Calculated properties

Task: estimate the DFT-HSE06 result for H substituting for S in Ge₄SSe₃ in P1̄ (ordered alloy).
Answer: minimum H–Ge interatomic distance in charge state +1 1.79 Å, H displacement from the ideal lattice site, charge state +1 0.94 Å, minimum H–Ge interatomic distance in charge state -1 1.60 Å and H displacement from the ideal lattice site, charge state -1 1.06 Å